RPBE//rev-vdW-DF2 predicts that the reaction Ru(EtCp)(dmpd)* + O* → Ru(cyclo[C(CH2CH3)CCHCHCH])(dmpd)* + OH* on Ru(10-15) (dmpd: 2,4-dimethylpentadienyl) (remark: this method puts whole depositions too far uphill) has a reaction energy for separately adsorbed reactants and products of -0.46 eV. r²SCAN+rVV10 gives the reaction N-H* + SiMe2Cl2 → N-SiMe2Cl* + HCl (SiMe2Cl2 = dichlorodimethylsilane) on amorphous Si3N4 with surface densities of 4.3 NH2 and 4.3 NH per nm² (cell footprint 1.16 nm²) (remark: not checked against measurements; its edge-sharing tetrahedra may be unusually reactive; one patch of a glass that a learned potential made; other bonds change too; the slab has a lower form) a ΔE, separated reactants → separated products of -0.20 eV. RPBE//rev-vdW-DF2 gives the reaction CH2CCH* → CH2C* + CH* on Al/Sc-terminated Al3Sc(111) (remark: not checked against measurements) a reaction energy for separately adsorbed reactants and products of 0.33 eV. HSE06-D3(BJ)//r²SCAN+rVV10 gives the reaction [C4H9S]* + Hf(NEtMe)4 → NEtMe* + [C4H9S]Hf(NEtMe)3 (Hf(NEtMe)4 = tetrakis(ethylmethylamido)hafnium) at a full inhibitor layer of butanethiol (bound by BuSH + OH* → C4H9S* + H2O; 3.3 per nm²) on amorphous HfO2 with 6.7 OH per nm² (1.19 nm² cell) (remark: not checked against measurements; one patch of a glass that a learned potential made) a reaction energy to the adsorbed products, relative to the separated reactants of -0.50 eV and a ΔE, separated reactants → separated products of 0.21 eV. rev-vdW-DF2//r²SCAN+rVV10 predicts that the reaction O-H* + Mo(PhEt)2 → O-Mo(PhEt)(PhEt·H)* (Mo(PhEt)2 = bis(ethylbenzene)molybdenum) at a full inhibitor layer of butylphosphonic acid (bound by BuPO3H2 + OH* → PC4H10O3* + H2O; 3.4 per nm²), less one molecule per cell, on a-SiO2 with a surface OH coverage of 4.1 per nm² (cell footprint 1.45 nm²) (remark: not checked against measurements; a spectator ligand has slipped on or left its metal; one patch of a glass that a learned potential made; the slab has a lower form) has a reaction energy to the adsorbed products, relative to the separated reactants of 0.38 eV. r²SCAN+rVV10 gives the reaction HfCp(NMe2)3 → Hf(NMe2)3* + C5H5* (HfCp(NMe2)3 = (cyclopentadienyl)tris(dimethylamido)hafnium) on bare W(110) (1.13 nm² cell) (remark: not checked against measurements) a reaction energy to the adsorbed products, relative to the separated reactants of -3.77 eV. rev-vdW-DF2 gives the reaction Ni(cyclo[CCHCHCHCH])(Cp)* → Ni(Cp)* + cyclo[CCHCHCHCH]* on Ni-terminated δ-Ni2Si(100) (axes b < a < c) (remark: this method puts whole depositions too far uphill) a reaction energy for separately adsorbed reactants and products of 0.52 eV. RPBE//rev-vdW-DF2 predicts that H-H bond scission in adsorbed H2 to give 2 H* on Mo(321) precovered by 7.2 C nm⁻² (1.11 nm² of surface per periodic cell) (remark: not checked against measurements; the surface itself rearranges) has a reaction energy for separately adsorbed reactants and products of -0.75 eV. optB88-vdW//rev-vdW-DF2 predicts that the reaction Ta(NH)I2* → TaNI2* + H* on N-terminated ε-TaN(10-11) (remark: this method puts whole depositions too far uphill) has a reaction energy for separately adsorbed reactants and products of -0.67 eV. rev-vdW-DF2 predicts that the reaction AlH(acac)* → Al(acac)* + H* on Al-terminated θ-CuAl2(001) (acac: acetylacetonate) (remark: this method puts whole depositions too far uphill; the surface itself rearranges) has a reaction energy for separately adsorbed reactants and products of 0.69 eV. rev-vdW-DF2//r²SCAN+rVV10 gives the etch step (*Si)3SiF + F2(g) → (*Si)2SiF2 + *SiF (F2 breaking the Si-Si back bond) on Si(111) covered by 1 ML H (one per top Si atom) (simulation cell with a 1.15 nm² cross-section parallel to the surface) (remark: not checked against measurements) an E(product) − E(separated reactants) of -6.51 eV. RPBE//rev-vdW-DF2 gives the reaction Rh(MeCp)(chd)* + O* → Rh(cyclo[C(CH2)CHCHCHCH])(chd)* + OH* on Rh(111) (chd: 1,3-cyclohexadiene) (remark: this method puts whole depositions too far uphill) a reaction energy for separately adsorbed reactants and products of -0.74 eV.